Computed values

Compound  Case  Theory  Remark  Initial-state adsorption energy E$_{ads}$ (negative values indicate binding) [eV]
Si(100)-(2×1) passivated with one Br per dimer atom (two per dimer)  etch step (*Si)2SiBr2 + HBr(g) → (*Si)SiBr3 + *SiH (HBr breaking the Si-Si back bond; once the site has reacted with 1 Br2), surface area of 1.18 nm² per cell  HSE06-D3(BJ)//r2SCAN+rVV10  not checked against measurements; includes the strain of a crowded layer; one ligand starts as a bridge to another atom  -0.28